PBEsol run on Ti2Br5Cl (Amm2) (remark: doubtful: it includes the strain energy of another functional's geometry) finished: energy of formation = -1.52 eV per atom
PBEsol run on Rb3K2AuSb2 (R-3m) finished: energy of formation = -0.46 eV per atom
BEEF-vdW run on Cr2NiSn3 (Cmmm) finished: energy of formation = 0.13 eV per atom
r2SCAN run on MnNbO3 (R-3) finished: energy of formation = -2.45 eV per atom
SCAN run on ScInO3 (R-3) (remark: doubtful: it includes the strain energy of another functional's geometry) finished: energy of formation = -2.78 eV per atom
LDA run on KSnBi (P6_3mc) finished: energy of formation = -0.29 eV per atom
BEEF-vdW run on NbRu2 (P63/mmc) (remark: doubtful: it includes the strain energy of another functional's geometry) finished: energy of formation = -0.08 eV per atom
LDA run on C9H7N3 (P-1) (remark: doubtful: it includes the strain energy of another functional's geometry) finished: energy of formation = 0.02 eV per atom
HSE06 run on Cu4CdAl (C2/m) finished: energy of formation = -0.09 eV per atom
r2SCAN+D3(BJ) run on WSeTe (C2/m), C2/m order with 55% unlike pairs finished: energy of formation = -0.34 eV per atom
PET-OMat-S (machine-learned potential) run on MgCd2Zn3Te6 (Cm) finished: energy of formation = -0.52 eV per atom
r2SCAN run on HgGeBi2 (I-42d) finished: energy of formation = 0.19 eV per atom
r2SCAN+rVV10 run on MoSn2S2Se4 (C2/m) finished: energy of formation = -0.45 eV per atom
PBEsol run on Al3NiRu (P3m1) finished: energy of formation = -0.51 eV per atom
HSE06 run on Pd8AuGe2 (C2/m) (remark: doubtful: it includes the strain energy of another functional's geometry) finished: energy of formation = -0.46 eV per atom
PBEsol run on SrCuBi (P-6m2) finished: energy of formation = -0.50 eV per atom
OFR2 run on V8Ni (I4/mmm) (remark: doubtful: it includes the strain energy of another functional's geometry) finished: energy of formation = -0.07 eV per atom
HSE06 run on ScRh4Ga3 (R-3m) finished: energy of formation = -1.10 eV per atom
HSE06 run on Li2HgSnSSe3 (Cm) (remark: doubtful: it includes the strain energy of another functional's geometry) finished: energy of formation = -0.80 eV per atom
LDA run on TiNb2NiCu6 (P4mm) finished: energy of formation = 0.00 eV per atom
LDA run on Sn2GeS6 (P-3m1) finished: energy of formation = -0.50 eV per atom
r2SCAN run on MgMn2C (R3m) finished: energy of formation = -0.04 eV per atom
LDA run on HfV2Te4 (Cm) (remark: doubtful: it includes the strain energy of another functional's geometry) finished: energy of formation = -0.37 eV per atom
PBEsol run on iron palladium (FePd) (Pm-3m) (remark: not the ground state) finished: energy of formation = 0.09 eV per atom
r2SCAN run on MgCdY6In4 (P4/mmm) finished: energy of formation = -0.52 eV per atom
RPA@r2SCAN run on HfPo (F-43m) finished: energy of formation = 0.63 eV per atom
PBEsol run on Co2Pt2NiAl (C2/m) finished: energy of formation = -0.31 eV per atom
rSCAN run on Ga2Al2As3Sb (P3m1) finished: energy of formation = -0.46 eV per atom
r2SCAN run on Sr3Mg2As4 (C2/m) finished: energy of formation = -1.18 eV per atom
PBEsol+D3 run on BaCaSbH (P6_3mc) finished: energy of formation = -0.82 eV per atom
RPA@r2SCAN run on CrB-type VB (Cmcm) (remark: doubtful: it includes the strain energy of another functional's geometry) finished: energy of formation = -0.84 eV per atom [expt.: formation enthalpy -138.49 kJ/mol (298 K)]
optB88-vdW run on Hf5Fe4Cu (P4/mmm) (remark: doubtful: it includes the strain energy of another functional's geometry) finished: energy of formation = -0.35 eV per atom